Computed values

At the transition-state theory on rev-vdW-DF2//r²SCAN+rVV10 level, the reaction Hf(NMe2)4 → HfC8H24N4(H)* (in which the surface's O-H bond parts, with what it took from the surface in brackets; Hf(NMe2)4 = tetrakis(dimethylamido)hafnium) at a full inhibitor layer of (3-aminopropyl)triethoxysilane (bound by APTES + H* → SiC7H18NO2* + C2H6O; 1.7 per nm²), less one molecule per cell, on non-crystalline HfO2 with 6.7 surface OH groups per square nanometer (1.19 nm² cell, gas at 10 Pa) (remark: not checked against measurements; from a constrained structure, not a true saddle; one patch of a glass that a learned potential made; the product can fall back, so it assumes a further step that takes 1 s; the reference layer relaxed to a lower form; with estimated vibrations) shows a log10 of the net turnover frequency in s⁻¹ at 150 °C, neglecting competing reactions of 1.0, a log10 of the net turnover frequency in s⁻¹ at 250 °C, neglecting competing reactions of -3.2 and a log10 of the net turnover frequency in s⁻¹ at 350 °C, neglecting competing reactions of -6.0.
According to transition-state theory on optB88-vdW//r²SCAN+rVV10, tetrakis(ethylmethylamido)hafnium adsorbed on amorphous SiO2 with 4.1 F per nm² (1.45 nm² cell) (remark: not checked against measurements; one patch of a glass that a learned potential made; the slab has a lower form) has an Arrhenius activation energy Ea,des for desorption of the intact molecule, T = 250 °C of 1.36 eV, a log10 of the molecular desorption rate constant in s⁻¹ at 150 °C of 5.4, a log10 of the molecular desorption rate constant in s⁻¹ at 250 °C of 8.5, a log10 of the molecular desorption rate constant in s⁻¹ at 350 °C of 10.6 and a log10 of the molecular desorption rate constant in s⁻¹ at 450 °C of 12.1.
At the transition-state theory on r²SCAN+rVV10 level, the reaction Ru(EtCp)(NC4H4) → Ru(NC4H4)* + EtCp* (Ru(EtCp)(NC4H4) = (ethylcyclopentadienyl)(pyrrolyl)ruthenium) on clean TiN(100) surface (1.16 nm² cell, gas at 10 Pa) (remark: this method missed its lab check on sticking probabilities; a lower, reacted state exists; crowded by its periodic images; the product can fall back, so it assumes a further step that takes 1 s; with estimated vibrations) shows a log10 of the net turnover frequency in s⁻¹ at 150 °C, neglecting competing reactions of -16.5, a log10 of the net turnover frequency in s⁻¹ at 250 °C, neglecting competing reactions of -10.8, a log10 of the net turnover frequency in s⁻¹ at 350 °C, neglecting competing reactions of -7.1 and a log10 of the net turnover frequency in s⁻¹ at 450 °C, neglecting competing reactions of -5.5.
According to r²SCAN+rVV10, the reaction MoO2(acac)2 → MoO(acac)2* + O* (MoO2(acac)2 = bis(acetylacetonato)dioxomolybdenum) at a full inhibitor layer of acetylacetone (enol) (bound by Hacac → C5H7O2* + ½ H2; 2.7 per nm²) on pristine W(110) (1.48 nm² cell) (remark: not checked against measurements; other bonds change too; the inhibitors move aside, over an unknown barrier) has a ΔEr for forming the adsorbed products from the non-interacting reactants of -1.76 eV.
According to transition-state theory on r²SCAN+rVV10, the reaction CCTBA → C12H9Co2O6* + H* (by C-H scission; CCTBA = dicobalt hexacarbonyl tert-butylacetylene) at a full inhibitor layer of aniline (bound by aniline → C6H6N* + ½ H2; 1.9 per nm²), less one molecule per cell, on bare Ru(0001) (1.57 nm² cell, gas at 10 Pa) (remark: not checked against measurements; with estimated vibrations) has an Arrhenius Ea of the reaction from the adsorbed state at 250 °C of 0.15 eV, a log10 of the pre-exponential factor for the reaction from the adsorbed state in s⁻¹ at 250 °C of 13.1, a common logarithm of the forward reaction rate coefficient (per second, from the adsorbed state) at 250 °C of 11.7, a log kb (base 10, backward reaction, s⁻¹) at 250 °C of 6.1 and a log10 of the reaction probability per surface collision at 250 °C of 0.0.
At the rev-vdW-DF2//r²SCAN+rVV10 level, the reaction Cu(dmap)2 → C10H23CuN2O2* + H* (by C-H scission; Cu(dmap)2 = bis(1-dimethylamino-2-propoxo)copper) on pristine Cu(111) (1.48 nm² cell) (remark: r2SCAN+rVV10 missed its lab check on barriers; a lower, reacted state exists) shows a transition-state energy relative to the adsorbed state of 0.96 eV.